First-principles data

Crystal & Space group & System & Method & Result \\
\hline
TiPdGe & Pnma & -1.5% biaxial strain in the (100) plane, other dimensions held & r²SCAN & density of states within about 0.4 eV of the Fermi level 0.378 states/eV per atom; energy relative to the unstrained cell 9.487 meV/atom; mean in-plane stress, positive in tension -6.553 GPa \\
CaCu4SbAs & Cmmm & at 12 GPa & r²SCAN & density of states within about 0.4 eV of the Fermi level 0.202 states/eV per atom \\
GeSi$_4$C$_2$ & R3m, rhombohedral & +1.5% (0001) biaxial strain & GGA-PBEsol & density of states within about 0.4 eV of the Fermi level 0.192 states/eV per atom; mean in-plane stress, positive in tension 2.192 GPa \\
MgAu$_4$As$_2$ & P4$_2$/mnm, tetragonal & - & r²SCAN-L & density of states within about 0.4 eV of the Fermi level 0.208 states/eV per atom \\
Mg$_2$ScNi$_9$ & R$\bar{3}$m, rhombohedral & - & r²SCAN & density of states within about 0.4 eV of the Fermi level 0.868 states/eV per atom; spin polarisation near the Fermi level -36.33 %; largest spin moment on one atom 0.369 μB \\
SrCaPdNiAs$_4$ & P1, triclinic & +1% [100] uniaxial strain, lateral dimensions fixed & GGA-PBEsol & density of states within about 0.4 eV of the Fermi level 0.377 states/eV per atom; energy relative to the unstrained cell 0.619 meV/atom; uniaxial stress, positive in tension 1.082 GPa \\
BaCuO$_6$I & P312, trigonal & - & GGA-PBEsol & density of states within about 0.4 eV of the Fermi level 0.542 states/eV per atom \\
TaMnIrRh & I$\bar{4}$m2, tetragonal & - & TM & density of states within about 0.4 eV of the Fermi level 0.799 states/eV per atom; largest spin moment on one atom 2.867 μB \\
MnGa2SbO8 & Cmmm & at 10 GPa & r²SCAN+rVV10 & density of states within about 0.4 eV of the Fermi level 0.226 states/eV per atom; spin polarisation near the Fermi level 75.57 %; largest spin moment on one atom 2.322 μB \\
Ga$_2$B$_4$N$_5$As & P3m1, trigonal & constrained to the Ga$_2$B$_4$N$_5$P lattice & r²SCAN+rVV10 & density of states within about 0.4 eV of the Fermi level 0.217 states/eV per atom \\
RuAl$_2$ & Pnma, orthorhombic & - & HSE & density of states within about 0.4 eV of the Fermi level 0.311 states/eV per atom; shear modulus (Hill average) 93.03 GPa; Young's modulus (Hill average) 238.1 GPa; energy relative to the Fddd structure 112.5 meV/atom; Poisson's ratio (Hill average) 0.280; longitudinal speed of sound in a polycrystal 6.981 km/s \\
Ga$_5$AlN$_2$As$_4$ & Cm, monoclinic & - & MS-B86bl & density of states within about 0.4 eV of the Fermi level 0.030 states/eV per atom \\